Computed values

When an ordered monolayer of the phosphonic acid C7H9O3P (R-PO(OH)2 → RPO3H* + ½ H2, R = benzyl) on clean Ru(0001) is calculated with optB88-vdW on rev-vdW-DF2 geometries (remark: this kind of calculation missed its lab check), the grafting density σ with minimum energy per molecule (σ = 3.17, 3.97 or 4.54) is 3.97 molecules/nm².
We ran BEEF-vdW on rev-vdW-DF2 geometries on an ordered monolayer of the sulfonic acid C18H38O3S (R-SO3H → RSO3* + H*, R = octadecyl, H* on a surface anion) on uncovered β-Ga<sub>2</sub>O<sub>3</sub> (010) surface (remark: this kind of calculation missed its lab check) and found that its grafting density σ with minimum energy per molecule (σ = 1.46, 2.91 or 4.37) is 1.46 molecules/nm².
We ran rev-vdW-DF2 on an ordered monolayer of the sulfonic acid C12H26O3S (R-SO3H → RSO3* + H*, R = dodecyl, H* on a surface anion) on unfunctionalized MgO(100) (remark: this kind of calculation missed its lab check) and found that its grafting density σ with minimum energy per molecule (σ = 3.25, 3.79 or 4.55) is 4.55 molecules/nm².
When an ordered monolayer of the silanetriol C6H3F5O3Si (O-H* + R-Si(OH)3 → O-Si(OH)2R* + H2O, R = pentafluorophenyl) on hydroxylated α-quartz SiO<sub>2</sub>(0001) (9.7 geminal silanols/nm²) is calculated with r2SCAN+rVV10 on rev-vdW-DF2 geometries (remark: this kind of calculation missed its lab check; the silanes aren't cross-linked; at one density or more, includes a rearrangement of the surface), the surface coverage giving the lowest energy per molecule, out of 2.44 and 3.25 is 2.44 molecules/nm².
We ran rev-vdW-DF2 on an ordered monolayer of the thiol C7H8S (R-SH → RS* + ½ H2, R = benzyl) on bare Ir(111) (remark: this kind of calculation missed its lab check) and found that its grafting density σ with minimum energy per molecule (σ = 3.93, 4.49 or 5.24) is 3.93 molecules/nm².
We ran BEEF-vdW on rev-vdW-DF2 geometries on an ordered monolayer of the carboxylic acid C12H25NO2 (R-COOH → RCOO* + H*, R = 11-aminoundecyl, H* on a surface anion) on bare wurtzite ZnO(10-10) (remark: this kind of calculation missed its lab check) and found that its grafting density σ with minimum energy per molecule (σ = 2.98, 3.98 or 4.47) is 2.98 molecules/nm².
We ran rev-vdW-DF2 on an ordered monolayer of the thiol C8H18S (R-SH → RS* + ½ H2, R = octyl) on unfunctionalized TiC(100) (remark: this kind of calculation missed its lab check) and found that its grafting density σ with minimum energy per molecule (σ = 3.57, 4.29 or 5.36) is 3.57 molecules/nm².
We ran rev-vdW-DF2 on an ordered monolayer of the phosphonic acid C4H11O3P (R-PO(OH)2 → RPO3* + H2, R = butyl) on clean Au(111) (remark: this kind of calculation missed its lab check; without the herringbone reconstruction) and found that its grafting density σ with minimum energy per molecule (σ = 3.43, 3.92 or 4.58) is 3.43 molecules/nm².
We ran r2SCAN+rVV10 on rev-vdW-DF2 geometries on an ordered monolayer of the carboxylic acid C9H18O2 (R-COOH → RCOO* + H*, R = octyl, H* on a surface anion) on unfunctionalized GaN(10-10) (remark: this kind of calculation missed its lab check) and found that its grafting density σ with minimum energy per molecule (σ = 2.43, 3.04 or 4.06) is 3.04 molecules/nm².
We ran BEEF-vdW on rev-vdW-DF2 geometries on an ordered monolayer of the alcohol C10H5F17O (R-OH → RO* + ½ H2, R = 1H,1H,2H,2H-perfluorodecyl) on clean Co(0001) (remark: this kind of calculation missed its lab check) and found that its grafting density σ with minimum energy per molecule (σ = 2.72, 3.17 or 3.81) is 3.81 molecules/nm².
We ran r2SCAN+rVV10 on rev-vdW-DF2 geometries on an ordered monolayer of the carboxylic acid C19H38O2 (R-COOH → RCOO* + ½ H2, R = octadecyl) on uncovered β-Mo<sub>2</sub>N (001) surface (remark: this kind of calculation missed its lab check; r2SCAN+rVV10's magnetism here may be an artefact) and found that its surface coverage giving the lowest energy per molecule, out of 3.69 and 5.54 is 5.54 molecules/nm².
We ran BEEF-vdW on rev-vdW-DF2 geometries on an ordered monolayer of the phosphonic acid C2H7O3P (R-PO(OH)2 → RPO3H* + ½ H2, R = ethyl) on clean Cu(100) (remark: this kind of calculation missed its lab check; at one density or more, a proton has passed between the heads, so the equation gives their average form) and found that its grafting density σ with minimum energy per molecule (σ = 3.94, 4.51 or 5.26) is 4.51 molecules/nm².